PBEsol on HSE06 geometries gives Mg on B's site in h-BN (space group P63/mmc) (at the measured lattice, charge +1, spin 1, about C3v symmetry, nucleus: N with 3 B at 1.44 to 1.45 Å, 2.42 Å from the atom with the most spin, mean of 6 alike) an isotropic ¹⁴N hfcc of 2.95 MHz, an axial part b of the ¹⁴N hyperfine interaction (A∥ = a_iso + 2b) of 1.25 MHz, a quadrupolar coupling constant C_Q for nitrogen-14 of 0.29 MHz and a spin-up minus spin-down electron count in the atom's Voronoi cell of 0.044 electrons.

optB86b-vdW on r²SCAN geometries gives niobium incorporated on the molybdenum sublattice in Mo3Si (space group Pm-3n) (element-rich limits at μ_i = μ_i(pure element) or where a vacancy formation energy reaches zero, other compounds neglected) (remark: not checked against measurements) a dissolution energy of Nb from bulk Nb (Mo-rich) of -0.35 eV and a dissolution energy of Nb from bulk Nb (Si-rich) of -0.75 eV.

optB86b-vdW on r²SCAN geometries gives vanadium incorporated on the niobium sublattice in Nb4N3 (space group I4/mmm) (most favorable crystallographically distinct site) (remark: not checked against measurements) a dissolution energy of V with elemental bulk V and Nb as reference states of 0.28 eV.

DD-PBE0 on HSE06 geometries predicts that a defect pair of sodium incorporated on the magnesium sublattice and the oxygen vacancy in MgO (charge 0, spin 1/2, about C4v symmetry, nucleus: O with 6 Mg at 2.09 to 2.14 Å, 3.67 Å from the atom with the most spin, mean of 4 alike) has a ¹⁷O A_iso of -16.1 MHz, an anisotropic ¹⁷O hyperfine coupling constant b (A∥ = a + 2b) of -2.99 MHz and a spin-up minus spin-down electron count in the atom's Voronoi cell of 0.020 electrons.

r2SCAN gives Se-doped 4H-SiC (P6₃mc, 1.56% of C sites substituted, 7.6×10²⁰ cm⁻³) (ordered neutral dopant array, h-type site with 4 silicon neighbours, undoped r2SCAN cell, mirror (m) site symmetry, no spin-orbit coupling) (remark: not checked against measurements; another form is close in energy, and other methods may prefer it) a VBM energy of the doped crystal relative to the pristine VBM, after alignment at the host cores of -0.002 eV, a remaining spectral weight at the top of the valence band of 95 %, a Se-projected weight of the valence-band edge of 3.0 %, a ΔE_C on doping (host-core aligned) of -0.035 eV, a spectral weight retained by the conduction band edge of 75 % and a percentage contribution of selenium to the conduction band minimum (CBM) of 1.5 %.

RPBE//rev-vdW-DF2 predicts that the reaction Ni(dmap)2* → Ni(CH3N(CH3)CH2C(CH3)O)(dmap)* + H* on Al/Ni-terminated NiAl(110) precovered with 7.3 CH3 per nm² (1.64 nm² cell, dmap: 1-dimethylamino-2-propoxide) (remark: the reactant is unbound in this method, so this means little) has an E_TS − E_IS, with the adsorbed reactant as initial state of 2.10 eV.

RPBE ΔSCF on r²SCAN+rVV10 geometries gives a Br atom (bonded to Si and Co of the surface) of reacted TiBr4 (split into Br3Ti (on Co and Si) and Br (on Co and Si)) on CoSi2(111) without adsorbates, its outer trilayer consisting of one Co plane between two Si planes (at a coverage of 0.91/nm²) (remark: not checked against measurements; other products may be lower) a ΔBE(Br 3d5/2) vs. Br bonded to Ti in TiBr4(g) (adsorbate-free surface work function Φ added) of -1.69 eV.

rev-vdW-DF2 gives an ordered monolayer of the sulfonic acid C8H18O3S (R-SO3H → RSO3* + H*, R = octyl, H* on a surface anion) on uncovered (110) surface of GeO2 with the rutile structure (surface density 3.74 molecules per nm², 2 in each cell) (remark: this kind of calculation missed its lab check; sensitive to the slab's thickness; such tilts were far too large) an avg. tail tilt vs. surface normal of 43 deg.